DFT results

crystal & space group & system & functional & remark & result \\
\hline
ordered InP$_{0.75}$As$_{0.25}$ & No. 156 & - & M06 & - & calculated electronic band gap 1.28 eV \\
Al$_6$GaSb$_3$As$_4$ & No. 160 & - & SevenNet-l3i5 (machine-learned potential) & without LO-TO splitting & maximum zone-center phonon frequency (no LO-TO splitting) 353 cm-1 \\
Pb$_4$CdSTe$_4$ & No. 166 & +3% uniaxial strain parallel to [1$\bar{1}$00] & LDA & - & cell volume per atom 29.6 Å³ per atom \\
Ca$_2$IrCuN$_2$ & No. 47 & - & MS1 & - & calculated electronic band gap 0.00 eV \\